With r2SCAN+rVV10 and HSE06, we obtain for V2P4S13 (P-1) a highest polar longitudinal optical phonon frequency of 646 1/cm.